LC-ωPBE run on HgZn7S8 in P3m1, neutral Hg-on-Zn antisite (site 4 of 7), 48-atom cell finished: calculated width of the largest electronic gap close to E_F = 7.290 eV, calculated ε(lowest unoccupied) − ε(highest occupied) = 7.290 eV
HSE06 run on Mg2CdZn4O7 in R3m, neutral Mg-on-Zn antisite (site 1 of 4), 42-atom cell finished: calculated width of the largest electronic gap close to E_F = 2.320 eV, calculated ε(lowest unoccupied) − ε(highest occupied) = 2.320 eV
HSE06 run on GeBi4Te7 in P-3m1, Br substituting for Te (site 3 of 4), 1 in 21 finished: calculated width of the largest electronic gap close to E_F = 0.721 eV, calculated ε(lowest unoccupied) − ε(highest occupied) = 0.000 eV [measured: undoped GeBi4Te7 (P-3m1): band gap = 0.21 eV (electrical resistivity)]
PBEsol run on Pb7STe6 in P-1, No. 2, Na_Pb (site 4 of 4), 1 of 14 replaced finished: calculated width of the largest electronic gap close to E_F = 0.538 eV, calculated ε(lowest unoccupied) − ε(highest occupied) = 0.000 eV